At the HSE06 level, barylite (BaBe$_{2}$Si$_{2}$O$_{7}$) (No. 62) shows a calculated band gap E$_{g}$ of 7.60 eV.
According to r2SCAN, Remeika phase Ca$_{3}$Ir$_{4}$Sn$_{13}$ has a calculated band gap E$_{g}$ of 0.00 eV. Experiment gives it a band gap of 0 eV (cP40, a metal, no gap).
According to HSE06, SrHgI$_{2}$ (No. 166) has a calculated band gap E$_{g}$ of 3.90 eV.
At the HSE06 level, RbK2Gd(PO4)2 (P-3m1) shows a calculated band gap E$_{g}$ of 6.57 eV.
At the HSE06 level, Zn$_{4}$O(AsO$_{4}$)$_{2}$ (No. 14) shows a calculated band gap E$_{g}$ of 3.80 eV.
According to r2SCAN, Mn$_{6}$Si$_{2}$B (No. 189) has a calculated band gap E$_{g}$ of 0.00 eV.
At the r2SCAN level, FeAl6Si2 (P-62m) shows a calculated band gap E$_{g}$ of 0.00 eV.
At the r2SCAN level, K$_{2}$TlGaF$_{6}$ (No. 148) shows a calculated band gap E$_{g}$ of 5.12 eV.
At the HSE06 level, CsLiFeCl$_{4}$ (No. 2) shows a calculated band gap E$_{g}$ of 3.94 eV.
According to HSE06, BaZrAs$_{2}$ (No. 166) has a calculated band gap E$_{g}$ of 0.00 eV.
According to HSE06, LuAsSe (Pnma) has a calculated band gap E$_{g}$ of 0.00 eV.
According to r2SCAN, BaSrBiInO$_{6}$ (No. 216) has a calculated band gap E$_{g}$ of 0.29 eV.
According to HSE06, BaZnSi (No. 194) has a calculated band gap E$_{g}$ of 0.00 eV.
At the r²SCAN+rVV10 level, CsPbBr$_{2}$Cl (No. 63) shows a calculated band gap E$_{g}$ of 3.38 eV. In experiments on CsPbBr2Cl (phase not stated), the band gap is 2.57 eV (polycrystal).
According to HSE06, CdCON$_{2}$H$_{4}$Cl$_{2}$ (No. 2) has a calculated band gap E$_{g}$ of 5.26 eV.
At the r2SCAN level, Zr$_{3}$NbSb (No. 12) shows a calculated band gap E$_{g}$ of 0.00 eV.
According to HSE06, Rb5PaO5 (C2/c) has a calculated band gap E$_{g}$ of 3.06 eV.
At the HSE06 level, Gd2Cu2O2SeS (P4mm) shows a calculated band gap E$_{g}$ of 2.53 eV.
According to r²SCAN+rVV10, Ni$_{3}$FeSe$_{8}$ (No. 12) has a calculated band gap E$_{g}$ of 0.00 eV.
At the r²SCAN+rVV10 level, SiCCl$_{3}$F$_{3}$ (No. 12) shows a calculated band gap E$_{g}$ of 6.77 eV.
According to HSE06, NiTa$_{2}$F$_{12}$ (No. 2) has a calculated band gap E$_{g}$ of 6.35 eV.
At the HSE06 level, AuSbTe (C2/c) shows a calculated band gap E$_{g}$ of 0.43 eV.
According to r²SCAN+rVV10, Cs$_{3}$AuCl$_{2}$ (No. 71) has a calculated band gap E$_{g}$ of 3.42 eV.
According to r2SCAN, Sc$_{3}$Zn$_{3}$Ga$_{2}$ (No. 63) has a calculated band gap E$_{g}$ of 0.00 eV.
At the r²SCAN+rVV10 level, SrPaCl6 (R-3) shows a calculated band gap E$_{g}$ of 1.28 eV.
At the r2SCAN level, ZnPuF$_{6}$ (No. 225) shows a calculated band gap E$_{g}$ of 1.06 eV.
According to HSE06, Sc$_{4}$BBr$_{5}$ (No. 12) has a calculated band gap E$_{g}$ of 0.00 eV.
According to HSE06, Na$_{4}$(AsO$_{4}$)(OH) (No. 62) has a calculated band gap E$_{g}$ of 5.49 eV.
According to r2SCAN, K8In11 (R-3c) has a calculated band gap E$_{g}$ of 0.00 eV.
According to r2SCAN, Ca2NiPt4Ga3 (P-4m2) has a calculated band gap E$_{g}$ of 0.00 eV.
According to HSE06, (H$_{3}$O)F (No. 62) has a calculated band gap E$_{g}$ of 9.19 eV.
At the r²SCAN+rVV10 level, C$_{13}$H$_{13}$ClCuN$_{2}$O$_{2}$ (No. 2) shows a calculated band gap E$_{g}$ of 1.48 eV.